Simulation summary

We ran LAK with a full core hole on r2SCAN geometries on an O atom (neighbours Ga at 1.84 Å (which has 4 O), Zn at 1.88 Å (3 O), In at 2.15 Å (5 O); 2.98 Å from the defect) at an O vacancy (charge +2; the missing O was bonded to 1 In, 1 Ga and 1 Zn; nearest metals In at 2.2 Å, Zn at 2.2 Å, Ga at 2.8 Å, Zn at 3.1 Å and In at 3.5 Å) in InGaZnO<sub>4</sub> (amorphous, low density, 5.24 g/cm³) (smeared by 1 eV, energy axis anchored to the peak position measured for ZnO) (remark: not checked against measurements; a learned potential made the glass; includes a lasting rearrangement of the glass) and found that its oxygen K-edge photoabsorption cross section at peak 1 of 5 is 1.06 Mb, its maximum cross-section σ<sub>max</sub> of O K-edge absorption peak 2 of 5 is 0.73 Mb, its oxygen K-edge X-ray absorption cross section at peak 3 of 5 is 0.52 Mb, its O K-edge XAS peak cross-section (peak 4 of 5) is 0.52 Mb and its O K-edge XAS peak cross-section (peak 5 of 5) is 0.46 Mb.